DFT (PBEsol) run on Hf3NbCN3 [P3m1] finished: heat of formation = -1.4 eV/atom
DFT (PBEsol) run on ordered Ba0.5Ca0.5InAlTe4 [P422] finished: heat of formation = -0.8 eV/atom
AM05 run on In-Sn compound In5Sn [C2] (remark: doubtful: it includes the strain energy of another functional's geometry) finished: heat of formation = 0.0 eV/atom
MACE-MPA-0 (machine-learned potential) run on CuAg2SbTe4 [Cmmm] finished: heat of formation = -0.1 eV/atom
BEEF-vdW run on Ni5SiAs [P4/mmm] finished: heat of formation = -0.3 eV/atom
hybrid DFT (HSE06) run on Ru4Zn2GaGe [P4/mmm] (remark: doubtful: it includes the strain energy of another functional's geometry) finished: heat of formation = -0.2 eV/atom
PET-MAD-S 1.6 (machine-learned potential) run on Sr-Cu-Ga-Sn compound SrCu2GaSn [Imm2] finished: heat of formation = -0.3 eV/atom
hybrid DFT (HSE06) run on ordered TiSi0.5Sn0.5 [I-4m2] finished: heat of formation = -0.4 eV/atom
rev-vdW-DF2 run on hafnium titanium selenide Hf2TiSe6 [C2/m] (remark: doubtful: it includes the strain energy of another functional's geometry) finished: heat of formation = -1.3 eV/atom
MACE-MPA-0 (machine-learned potential) run on VFeCoSi [F-43m] finished: heat of formation = -0.5 eV/atom
DFT-LDA run on AsP5 [Cm] (remark: doubtful: it relaxed to a cell whose proportions differ from the given one's by over 8%) finished: heat of formation = 0.0 eV/atom
PET-MAD-S 1.6+D3(BJ) (machine-learned potential) run on InSbCl6 [P312] finished: heat of formation = -1.2 eV/atom
hybrid DFT (HSE06) run on W-Au compound WAu5 [Cmmm] finished: heat of formation = 0.5 eV/atom
r2SCAN+D3(BJ)-ATM run on HgTlAlSeTe3 [P1] finished: heat of formation = -0.4 eV/atom
DFT-LDA run on Sn2Si2Ge3C [Cmm2] finished: heat of formation = 0.3 eV/atom
DFT-LDA run on Ti2ZrVGe2 [P-4m2] finished: heat of formation = -0.6 eV/atom
optB88-vdW run on lead zinc selenide Pb3Zn2Se5 [R3m] finished: heat of formation = -0.6 eV/atom
AM05 run on scandium hafnium phosphide Sc2HfP2 [Immm] finished: heat of formation = -1.1 eV/atom
DFT (PBEsol) run on copper cadmium zinc oxide Cu3CdZn2O6 [P3m1] finished: heat of formation = -0.8 eV/atom
DFT (r2SCAN) run on Ba-Sr-Pb compound BaSrPb [F-43m] finished: heat of formation = -0.7 eV/atom
rVV10 run on actinium yttrium thallium telluride Ac2YTl3Te6 [C2/m] (remark: doubtful: it includes the strain energy of another functional's geometry) finished: heat of formation = -1.1 eV/atom
MACE-MPA-0 (machine-learned potential) run on ordered ZnSn0.5Si0.5P2 [I-4] finished: heat of formation = -0.3 eV/atom
rMS-RPBEl run on SrAuBi [P-6m2] (remark: doubtful: it includes the strain energy of another functional's geometry) finished: heat of formation = -0.7 eV/atom
hybrid DFT (HSE06) run on ordered Mg0.5Cd0.5HOCl [P3m1] finished: heat of formation = -1.5 eV/atom
OFR2 run on Sn2GeSi9 [P3m1] finished: heat of formation = 0.1 eV/atom
DFT-LDA run on yttrium indium sulfide YInS3 [R3c] (remark: doubtful: it includes the strain energy of another functional's geometry) finished: heat of formation = -1.4 eV/atom
hybrid DFT (HSE06) run on ordered Ta0.5Nb2.5In [I4/mmm] finished: heat of formation = -0.1 eV/atom
PET-MAD-S 1.6 (machine-learned potential) run on Sc-In-Sn-Al compound ScInSnAl [Pmmm] finished: heat of formation = -0.3 eV/atom
DFT-LDA run on Y2H2Te3Se [Pm] (remark: doubtful: it includes the strain energy of another functional's geometry) finished: heat of formation = -0.9 eV/atom
DFT (r2SCAN) run on indium silver tin antimonide In2Ag2SnSb [P4mm] finished: heat of formation = 0.1 eV/atom
WC run on Zr-Pd-Al compound Zr2PdAl3 [R-3m] (remark: doubtful: it includes the strain energy of another functional's geometry) finished: heat of formation = -0.7 eV/atom
r2SCAN+D3(BJ) run on TaWS3Se [P3m1] finished: heat of formation = -1.0 eV/atom